{"compound": "MgZn5S6", "space_group": "C222", "system": "-2% uniaxial strain along [001]", "method": "GW (G0W0@PBEsol)", "computed bandgap [eV]": 3.42}